{"formula": "Al7AgCa2", "sg": "P4mm, no. 99", "case": "neutral aluminum-on-silver antisite (Al_Ag), 40-atom cell", "xc": "DFT-r2SCAN", "density of states within about 0.4 eV of the Fermi level [states/eV per atom]": 0.234}
{"formula": "Ti5CN4", "sg": "I4/mmm, no. 139", "case": "(110) slab, 4.2 Å film", "xc": "DFT-PBEsol", "work function [eV]": 2.85}
{"formula": "HfSTe", "case": "2D sheet", "xc": "r²SCAN+D3(BJ)-ATM", "work function [eV]": 4.98}
{"formula": "H6CdI2C2N2O2", "sg": "P-1, no. 2", "case": "neutral interstitial argon (Ar_i), 30-atom cell, from the pure elements", "xc": "r²SCAN+rVV10", "remark": "doubtful: it includes the strain energy of another functional's geometry", "formation energy [eV]": 0.83}
{"formula": "AsP3", "sg": "Cm, no. 8", "case": "2D sheet, 2 layers", "xc": "r²SCAN+rVV10", "remark": "doubtful", "electron affinity [eV]": 4.67}
{"formula": "In2IrSr", "sg": "Cmcm, no. 63", "xc": "DFT-HSE06", "remark": "doubtful: it includes the strain energy of another functional's geometry", "formation energy [eV per atom]": -0.48}
{"formula": "Lu2Te3", "sg": "Fddd, no. 70", "case": "neutral lutetium vacancy (V_Lu) (site 1 of 2), 40-atom cell, Te-rich", "xc": "r²SCAN+D3(BJ)", "remark": "doubtful: it includes the strain energy of another functional's geometry", "formation energy [eV]": 2.48}
{"formula": "Cs2PbCl2I2", "sg": "I4/mmm", "xc": "DFT-PBEsol", "volume [Å³ per atom]": 42.5}
{"formula": "HfAs", "sg": "R3m, no. 160", "case": "neutral interstitial hafnium (Hf_i), 28-atom cell", "xc": "DFT-r2SCAN", "largest shift of a host atom [Å]": 0.291}
{"formula": "CoTiGe", "sg": "P31m, no. 157", "case": "bismuth on the cobalt site (Bi_Co), 1 in 9", "xc": "DFT-r2SCAN", "remark": "doubtful: the cells may be in different spin or electronic states, so their differences needn't come from the stated change", "density of states within about 0.4 eV of the Fermi level [states/eV per atom]": 0.559, "spin polarisation near the Fermi level [%]": 9.40, "net spin moment of the cell [μB]": 5.345, "largest spin moment on one atom [μB]": 1.137}
{"formula": "Lu4S5O3", "sg": "Cm, no. 8", "xc": "MACE-MPA-0+D3(BJ) (machine-learned potential)", "volume [Å³ per atom]": 18.5}
{"formula": "Ni8PtCo4", "sg": "C2/m, no. 12", "xc": "DFT-HSE06", "computed band gap [eV]": 0.00}